zinc-blende BePo [F-43m] by r²SCAN => largest eigenvalue of κ_lat (r2SCAN, phonon BTE, T = 300 K) 49.22 W/m·K
BaZrN2 [P4/nmm] by r²SCAN => ion-clamped dielectric constant (r²SCAN) 6.79